With HSE06 on r2SCAN geometries, we obtain for an O atom (bonded to 1 In, 1 Ga and 2 Zn; to 1 In, 1 Ga and 1 Zn without the defect; 3.53 Å from the defect) at interstitial H (charge -1; as a hydroxyl; nearest metals Zn at 2.5 Å, Ga at 2.8 Å, In at 2.9 Å, Zn at 3.0 Å and Ga at 3.1 Å) in a-InGaZnO4 model prepared by cooling at 270 K/ps (remark: such values missed their lab check; a learned potential made the glass; metals trap two of the electrons, and in HSE06 such forms are almost never as stable as charge +1; includes a lasting rearrangement of the glass) a ¹⁷O C_Q of 3.36 MHz.